Simulation summary

Bi7Ga16ReS32 [No. 79] by HSE06 -> calculated E_g 1.4 eV
Ru5Ir7 [Cm] by r²SCAN -> formation energy per atom 0.0 eV per atom
(11-20) Zr6NiSn2 surface [No. 189], no spin by r²SCAN -> surface energy γ 1.7 J/m2
Ba2ZnAs2 [No. 72] by r²SCAN -> formation energy per atom -1.2 eV per atom
Fe2Co13 [C2/m] by r²SCAN -> bulk modulus K 207 GPa
TlGaTe2 [I4/mcm], temperature: 300 by Boltzmann equation in r²SCAN -> mean relative spectral width of the phonon modes at 300 K from Boltzmann transport theory at the r²SCAN level 17.27 %
AgCdVO4 [No. 62] by HSE06 -> calculated E_g^dir 3.63 eV, calculated band gap including spin-orbit coupling 3.50 eV
BaTa2O6 [Pbam] by r²SCAN, without spin-orbit coupling, averaged at 300 K, over all directions -> average effective mass of holes 2.22 m0
Ca2MnWO6 [P21/c] by r²SCAN+U -> crystal density 5.72 g/cm3, energy above the convex hull of competing phases -17 meV/atom
Sc2AgZn16 [No. 160] by r²SCAN -> formation energy per atom -0.2 eV per atom
MgNi8Co3(PO4)8 [P1] by r²SCAN+U -> crystal density 4.21 g/cm3, energy above the convex hull of competing phases 3 meV/atom
YNb15B16 [Cmm2] by r²SCAN -> formation energy per atom -0.8 eV per atom
Sc5Co2Ir [I4/mcm], (103) surface by r²SCAN -> surface energy γ 1.6 J/m2
CsRu2As2 [I4/mmm] by r²SCAN -> calculated E_g 0.0 eV
BaCd2Cl6 [No. 162] by r²SCAN+rVV10 -> formation energy per atom -1.9 eV per atom
ordered Hf0.125Ti0.875O2 [No. 44], no spin by r²SCANh -> formation energy per atom -3.4 eV per atom
V2SiO5 [No. 141] by r²SCANh -> formation energy per atom -2.9 eV per atom
KGdMo2O8 (potassium gadolinium molybdate) [No. 60] by r²SCAN -> formation energy per atom -2.6 eV per atom
ordered GaTe0.25Se0.75 [No. 186] by r²SCAN+rVV10 -> elongation of the crystal's equilibrium form 1, area fraction of the dominant facet family in the Wulff shape 74 %
Ir3Si2 [No. 164], temperature: 1600 by PET-MAD, by classical dynamics -> mean CLTE, 300 K to 1600 K (MD, universal potential) 9.3 ppm/°C
ordered CdTe0.75Se0.25 [No. 121] by HSE06 -> calculated E_g^dir 1.49 eV, calculated band gap including spin-orbit coupling 1.24 eV
Ba3Zn4 [Cmcm] by r²SCAN+rVV10 -> crystal density 5.35 g/cm3, energy above the convex hull of competing phases 35 meV/atom, atomisation energy per atom 2.08 eV per atom, DOS at E_F 0.70 per eV per atom
TaV2C2 [No. 166], isolated Rh impurity by r²SCAN -> solution enthalpy ΔH_sol of rhodium 0.69 eV, E_sol(Rh) at the solubility limit 1.38 eV, ΔV per Rh atom 9.7 Å3
(10-1) Bi2AlS4Br surface [No. 12] by r²SCAN+D4 -> VBM depth below vacuum 6.5 eV